G0W0 with spin-orbit coupling run on cubic perovskite rubidium calcium fluoride finished: calculated band-gap energy = 11.03 eV; vs observed: band gap 10.8 eV (perovskite, impurity luminescence excitation spectrum)
DFT (r2SCAN) run on rhombohedral Ba₄O₆Zr (R3̄c) finished: magnetization M = 0.00 μB per atom